Calculated properties

formula  symmetry  case  method  remark  substitution energy [eV]
La2PdSi3  P6/mmm  Pb incorporated on the Si sublattice (PbSi), 1 in every 12 substituted  MACE-MPA-0 (machine-learned potential)  -  1.45
NiAs-type aluminum phosphide  P63/mmc  Mo incorporated on the Al sublattice (MoAl), 1 in every 24 substituted  GGA-PBEsol  -  0.83
Ta  Im-3m  Hf substituting for Ta, 1 in 32  r²SCAN+SOC  doubtful: it includes the strain energy of another functional's geometry  0.44
sodium hexafluorogallate  R-3  Zn incorporated on the Ga sublattice (ZnGa), 1 in every 4 substituted  BEEF-vdW  doubtful: it includes the strain energy of another functional's geometry  4.14